DFT results

Zn4InGaO7 (space group P63/mmc), +3% uniaxial strain along [1-100] | PBEsol (remark: doubtful) | mean electronic relative permittivity: 4.839 | long-wavelength refractive index (mean over directions): 2.200
Be2Si2As3P (space group C2) | r2SCAN+D3(BJ) | mean electronic relative permittivity: 9.413 | long-wavelength refractive index (mean over directions): 3.068
Rb2LaYO4 (rubidium lanthanum yttrium oxide) (space group P2/m) | PBEsol | mean electronic relative permittivity: 3.820 | long-wavelength refractive index (mean over directions): 1.954
MgHgZn2Te4 (space group P-4m2) | PBEsol (remark: doubtful) | mean electronic relative permittivity: 9.293 | long-wavelength refractive index (mean over directions): 3.049